Computed values

tin at a coherent Σ3 (111)[1-10] twin boundary in face-centered cubic iridium, boundary loaded with 1.3 solute atoms per nm² by PBEsol (remark: the same calculation in r2SCAN missed its lab check) -> segregation energy from its most stable site in bulk Ir (negative if bound) (most stable site) -0.12 eV